At the HSE06 level, the N–Sc complex (NO–ScHf) in polar orthorhombic HfO$_2$ in #29 (charge +1, spin 1/2, on the O site with 3 Hf at a mean 2.10 Å, about C1 symmetry, nucleus: Hf with 6 O at 2.04 to 2.21 Å and 1 N at 2.19 Å, 2.19 Å from the atom with the most spin) (remark: the electron may be partly the host's own; the isotropic part lacks core polarization) shows an isotropic hyperfine coupling constant of ¹⁷⁷Hf of -16.1 MHz and a ¹⁷⁷Hf anisotropic hyperfine parameter b (A∥ = a + 2b) of -0.34 MHz.
At the HSE06 level, missing O atom near the interface of a SiO$_2$ film on Si(111) (d = 2.2 Å from interface 2 into a-SiO$_2$, local coordination 2 × Si) (remark: one site in one model; the carrier is trapped on other atoms nearby; its rebonding leaves an atom further out short of a bond) shows a max. Hirshfeld spin per atom (Si, q = +1) of 0.54 μ_B.
At the r2SCAN+rVV10//rev-vdW-DF2 level, the reaction H2* + I* → HI* + H* on Al/Cu-terminated θ-CuAl2(101) (remark: not checked against measurements) shows a reaction energy relative to isolated adsorbed species, without coadsorbate interactions of 1.26 eV.
At the BEEF-vdW on rescaled rev-vdW-DF2 geometries level, Si-terminated C49-TiSi$_2$(021) with subsurface interstitial O (axes a < c < b, the most weakly bound atom of an adsorbed layer of 4.9 O atoms/nm² (4 per cell), with the others left on the surface, most stable site 2.37 to 4.73 Å deep) (remark: the same calculation in rev-vdW-DF2 missed its lab check on pure metals; the real surface would probably be partly covered by its own adatoms) shows an energy relative to adsorbed O of 3.25 eV.
According to transition-state theory on r2SCAN+rVV10 with PBEsol's prefactor, an isolated Bi adatom at a close-packed step edge of Nb(110) (remark: this method missed its lab check on barriers; the program warned about an electronic state; the slab's magnetism may be an artefact) has a terrace hopping rate per path at 25 °C of 5.9e+07 s⁻¹, a terrace hopping rate per path at 100 °C of 4.3e+08 s⁻¹, a terrace hopping rate per path at 250 °C of 4.1e+09 s⁻¹ and a terrace hopping rate per path at 400 °C of 1.4e+10 s⁻¹.
At the r2SCAN on HSE06 geometries level, W substituting for Ga (WGa) in β-Ga$_2$O$_3$ in #12 (charge +1, spin 1, on the Ga site with 6 O at a mean 2.00 Å, about C1 symmetry, nucleus: Ga with 6 O at 1.92 to 2.08 Å, 3.1 Å from the atom with the most spin) (remark: the isotropic part lacks core polarization; in a test radical the isotropic part was over 25% off the all-electron value) shows a Fermi contact term for ⁶⁹Ga of 136 MHz and a dipolar hyperfine coupling T(⁶⁹Ga) (A∥ = A$_{iso}$ + 2T) of 1.74 MHz.
According to rev-vdW-DF2, the band of the Si-O stretch of O bonded to Hf and Si (mixed with the Hf-O stretch of O bonded to Hf and Si; one mode per cell) at the reacting site before the step Hf-O-H* + AlMe3 → Hf-O-AlMe2* + CH4 (earlier: HfCl4 binds at O-H and loses Cl as HCl, then H2O replaces the grafted group's Cl with OH, releasing HCl (three times)) on α-cristobalite SiO2(101) with 4.9 single silanols per nm² (1.6 nm² cell) (remark: such values missed their lab check in r2SCAN+rVV10) has a band position (harmonic approximation) of 1020 cm^-1.
According to r2SCAN ΔSCF on r2SCAN+rVV10 geometries, an O atom (bonded to N of the surface) of reacted O2 (split into O (on N) and O (on Si)) on amorphous Si$_2$N$_2$O terminated with 1.7 NH$_2$, 3.4 OH and 3.4 NH per nm² (surface concentration Γ = 0.85 nm⁻²) (remark: its lab check passed, but had no case like this; one small patch, and a learned potential made the glass; the surface is metastable, as it has a lower form; other products may be lower; less sure, as electrons probably drifted into a level that the hole pulls down) has an O 1s core ionization energy (relative to the vacuum level of the surface with no adsorbate, calibrated using one experimental peak) of 537.97 eV, an E$_B$(O 1s) − E$_B$(substrate O 1s) of 1.61 eV and a core-hole screening contribution to the O 1s BE shift relative to the substrate signal of -1.04 eV.
At the PBEsol on HSE06 geometries level, La on Al's site next to Si on Al's site in α-Al2O3 in R-3c (charge 0, spin 1/2, about C1 symmetry, nucleus: O with 1 Si at 1.71 Å, 2 Al at 1.83 to 1.93 Å and 1 La at 2.55 Å, 1.71 Å from the atom with the most spin) (remark: this charge is never the stable one) shows an a$_{iso}$(¹⁷O) of -118 MHz, an A$_{dip}$(¹⁷O) (A∥ = A$_{iso}$ + 2A_dip) of -11.6 MHz and an atomic spin population (Voronoi partitioning) of 0.082 electrons.
At the r2SCAN + Landauer transport level, the O-doped Σ3 (111)[1-10] coherent twin grain boundary of fcc Ir (substitutional solute on the Ir site, 5.21 atoms nm⁻²) (remark: this method missed its lab check on pure metals' clean boundaries; may not be converged) shows an increase in resistance-area product over the clean boundary of 0.637 fΩ m², a resistance-area product of 0.735 fΩ m², a mean electron reflection probability of 58.2 % and a Landauer conductance per unit area of 0.7918 ×10¹⁵ S/m².
At the PBE0-D3(BJ) on r2SCAN+rVV10 geometries level, the reaction Si-Si + HCl → Si-Cl + H-Si of one molecule with one Si-Si bond in SiOₓ (amorphous, x = 1.75, cell formula Si$_{40}$O$_{70}$) (bond with min. E$_{TS}$ among those tested) (remark: barely checked against measurements; the glass is a bond-switching model; probably about 0.2 eV too low, to judge by coupled cluster on molecules) shows an E$_a$ (from the molecule's lowest state next to the bond) of 1.55 eV.
According to r2SCAN, a Zn atom (bonded to 5 O; 3.53 Å from the defect) at an O vacancy (charge 0; the missing O was bonded to 2 Ga and 1 Zn; nearest metals Ga at 1.5 Å, Ga at 1.6 Å, Zn at 1.9 Å, Ga at 3.5 Å and Zn at 3.5 Å) in amorphous oxide with a metal composition of In:Ga:Zn = 1:3:2 (remark: such values missed their lab check; a learned potential made the glass) has a ⁶⁷Zn NQCC (C_Q) of -24.4 MHz and a quadrupolar asymmetry parameter η$_Q$ of 0.20.
According to HSE06, the F–vacancy complex (FO–VO) in tetragonal GeO$_2$ (charge 0, spin 1/2, about C2v symmetry, nucleus: O with 3 Ge at 1.85 to 1.87 Å, 1.87 Å from the atom with the most spin, mean of 2 alike) has a p-orbital spin population in the atom's PAW sphere of 0.040 electrons.
According to r2SCAN, an In atom (bonded to 6 O; to 5 O without the defect; 3.69 Å from the defect) at an O vacancy holding one H (charge +1; as H on metal; the missing O was bonded to 4 In; nearest metals In at 2.2 Å, In at 2.3 Å, In at 2.3 Å, In at 2.4 Å and In at 3.6 Å) in a-In-Ga-O (cation ratio In:Ga = 3:1) (remark: such values missed their lab check, which had only other elements; a learned potential made the glass; the sign means little, as η is near 1) has a ¹¹⁵In quadrupole coupling C_Q (eQV_zz/h) of 176 MHz and a quadrupolar asymmetry parameter η$_Q$ of 0.93.
According to binary-encounter-Bethe (BEB) theory on G0W0 levels//ωB97X-D3(BJ), gaseous dioxane (name: 1,4-dioxane) (remark: not checked against measurements) has a total electron-impact ionization cross section at 70 eV of 13.9 Å², a total electron-impact ionization cross section at 100 eV of 13.8 Å², a total electron-impact ionization cross section at 200 eV of 11.3 Å², a total electron-impact ionization cross section at 500 eV of 6.83 Å² and a total electron-impact ionization cross section at 1000 eV of 4.18 Å².
At the r2SCAN+rVV10 level, (V_O + H) near the interface of monolayer WS$_2$ with an overlying amorphous HfO$_2$ film (1.1 Å deep in a-HfO$_2$, measured from interface 1) (remark: one site in one model; the defect moves or rebonds away from this site; a lower structure may be missing; the passivant doesn't stay bonded at the defect; not checked against measurements) shows a binding energy of H relative to a free H atom (positive if bound), charge state +2 before and after binding of 0.53 eV.
According to HSE06, Si on Hf's site next to Si on Hf's site in HfZrO4 in Pc (polar orthorhombic phase, Hf and Zr in alternate (001) planes, charge -1, spin 1/2, about C1 symmetry, nucleus: Si with 5 O at 1.71 to 1.83 Å, part of the defect, 6.45 Å from the atom with the most spin) (remark: this charge is never the stable one) has an atomic spin population (Voronoi partitioning) of 0.000 electrons.
According to r2SCAN, Bi substituting for N (BiN) in NbN in #187 (chemical potentials bounded by the elemental phases or spontaneous vacancy formation, competing compounds not considered) (remark: not checked against measurements) has a solution energy of Bi under Nb-rich conditions, relative to bulk Bi of 10.13 eV and a solution energy of Bi under N-rich conditions, relative to bulk Bi of 12.79 eV.
According to HSE06, Pd substituting for Ga (PdGa) in GaN (charge -1, spin 1, about Cs symmetry, nucleus: Pd with 4 N at 2.14 to 2.16 Å, part of the defect and with the most spin) (remark: transition-metal guests' couplings missed their lab check; the orbital term is left out, and may be large) has a ¹⁰⁵Pd isotropic hyperfine coupling constant A$_{iso}$ of 73.2 MHz and a dipolar ¹⁰⁵Pd hyperfine coupling constant T (A∥ = A$_{iso}$ + 2T) of -11.6 MHz.
At the r2SCAN+rVV10 level, the etch step (*Ge)(*GeH)2Ge(NH2) + HF(g) → (*Ge)(*GeH)GeF(NH2) + *GeH2 (HF breaking the Ge-Ge chain bond) on H-Ge(110) surface with each top Ge atom singly terminated (in-plane cell area of 1.36 nm²) (remark: its k-points omit Γ, so the gap may be too wide) shows a slab valence band maximum (VBM) including surface states, relative to vacuum, before reaction of -5.06 eV and an E$_{LUMO}$ (slab, before reaction, vs. vacuum) of -2.93 eV.
According to rev-vdW-DF2, surface decomposition of CHCHCHCHCH* to CHCHCHCHC* + H* on the Si termination of Mo$_5$Si$_3$(110) has a stretched C-H bond length in the TS geometry (bond breaking) of 1.73 Å, a magnitude of the TS imaginary frequency with the slab atoms held fixed of 699 cm^-1, a net atomic Bader charges summed over the adsorbate in the transition state of -2.51 e and a zero-point energy correction to the forward activation energy of -0.13 eV.
According to r2SCAN, near-interface N vacancy in Si$_3$N$_4$/GaN(1-100) (d = 3.5 Å from interface 2 into a-Si$_3$N$_4$, local coordination 3 × Si) (remark: one site in one model; the defect moves or rebonds away from this site; the same calculation in HSE06 missed its lab check) has an effective electron correlation energy, U_eff, of the defect in charge state 0 of -0.59 eV.
According to PBE0-D3(BJ) on r2SCAN+rVV10 geometries, the reaction La-O + H2 → La-H + H-O of one molecule with one La-O bond in glassy LaAlO$_3$ (at one typical 2.5 Å bond of the attacked LaO8 unit, leaving-group O attached to 1 Al and 3 La, its other bonds at 92°, 98° and 104° to this one) (remark: a learned potential made the glass) has a theoretical Γ-point band gap of the cell before the molecule is introduced of 5.87 eV, a theoretical Γ-point band gap of the supercell in the pre-reaction complex of 5.99 eV and a theoretical E$_g$(Γ) of the product cell of 5.87 eV.
According to DD-r2SCAN, Cu substituting for Ti (CuTi) in antiferrodistortive SrTiO$_3$ (spin-polarized, total moment 1 μB at charge state 0 and 2 μB at charge state -1, not the lowest-energy structure but a metastable one at charge state 0) (remark: may be a broken-symmetry spin state; depends on the cell's size; may include a distortion of the host itself; such values missed their lab check) has an E(q = 0, R$_{eq}$ of q = -1) − E(q = 0, R$_{eq}$ of q = 0) of 0.57 eV, a S$_{HR}$ in charge state 0, from the geometry of charge state -1 of 12, an effective phonon energy at charge 0, 0/-1 configuration coordinate of 29 meV and an effective phonon energy at charge -1, 0/-1 configuration coordinate of 33 meV.
At the PBEsol level, wurtzite GaN with Ca on 16.7% of the cation sites and Si on 16.7% of the cation sites ((0001) film at +2% biaxial strain, one quasi-random Ga32Ca8Si8N48 cell, uniform polarization reversal through the layered hexagonal structure) (remark: not checked against measurements) shows an energy barrier for polarization reversal of 396.7 meV per formula unit, a total energy change on polarization reversal with the dopant configuration frozen of 1.9 meV per formula unit and a spontaneous polarisation along c, taken as half the switched charge of 119.4 μC/cm2.
At the r2SCAN level, Cr at the Σ5 (210)[001] symmetric tilt grain boundary in bcc Mo (substituting for Mo 1.0 Å from the boundary plane, one solute atom per 0.89 nm²) (remark: this method missed its lab check) shows a ΔE$_{seg}$ (bulk Mo substitutional reference, negative = exothermic segregation) of -0.27 eV.
According to ωB97M-V/SMD//B3LYP-D4 with no outer waters, the aqueous conversion of [TaO(C2H3O2)2(OH)2(H2O)]⁻ (distorted octahedral, singlet, ligand bound by 2 carboxyl O) to [TaO(C2H3O2)2(OH)2]⁻ (pentagonal bipyramidal, singlet, ligand bound by 4 carboxyl O) (balanced by liquid water; ligand, in any protonation state: acetate) (remark: not checked against measurements) has a standard ΔG at 25 °C of -1.5 kJ/mol.
At the rev-vdW-DF2 level, an ordered monolayer of the amine C6H7N (R-NH2 → RNH2*, R = phenyl) on bare m-ZrO$_2$(-111) surface (coverage 4.51 molecules nm⁻², 2 per surface cell) (remark: this kind of calculation missed its lab check; such changes were mostly too negative) shows a vacuum level shift ΔE$_{vac}$ on coating, excluding band bending of -1.62 eV.
According to LAK on r2SCAN geometries, an O atom (bonded to 3 Ga; 2.61 Å from the defect) at an O vacancy with one H 2.8 Å away (charge -1; as H on metal; the missing O was bonded to 3 Ga; the metals nearest to the vacant site are Ga at 1.5 Å, Ga at 1.7 Å, Ga at 2.2 Å, Ga at 3.2 Å and Ga at 3.3 Å) in amorphous In-Ga oxide (In:Ga = 1:5) (remark: such values missed their lab check; a learned potential made the glass; metals trap two of the electrons, and in HSE06 such forms are almost never as stable as charge +1) has a ¹⁷O NMR quadrupolar coupling parameter C_Q of 5.89 MHz.
At the ωB97M-V/C-PCM//B3LYP-D4 level, HF-mediated Si–O bond cleavage of Si(OH)$_3$-OH in water (extra explicit waters: 6, etchant: 1 M, mechanism: associative) (remark: this method missed its lab check; in ωB97M-V/SMD it lies below a neighboring minimum, so is no barrier from that side) shows a relative free energy of the second transition structure (H transfer) at 25 °C, with the sum of the isolated reactants set to zero of 37.4 kJ/mol.
According to RPBE ΔSCF on r2SCAN+rVV10 geometries, a surface Ru atom (bonded to 9 Ru, and to 2 C of the adsorbate; 1.2 Å below the adsorbate-free surface's top heavy atom) beside intact adsorbed CpH on Ru(0001), with a quarter layer of O in hcp hollows (2×2) (coverage 0.99 per nm²) (remark: its lab check passed, but had no case like this; a bond of the surface opens) has an E$_B$(Ru 3d5/2) (E$_F$ = 0, calibrated to one experimental line) of 279.86 eV and an E$_B$(Ru 3d5/2) − E$_B$(substrate Ru 3d5/2) of -0.14 eV.
At the RPBE//rev-vdW-DF2 level, Co(CH$_2$CHCH$_2$)(CO)$_3$* ⟶ Co(CO)$_3$* + CH$_2$CHCH$_2$* on Co/Si-terminated CoSi(100) with an H areal density of 15.4 atoms per nm² (A = 1.56 nm²) (remark: DFT didn't follow the whole path) shows a transition-state energy referenced to the vapor-phase reactant of 1.79 eV and a change in transition-state energy from the clean surface, with both energies relative to the gas of 0.86 eV.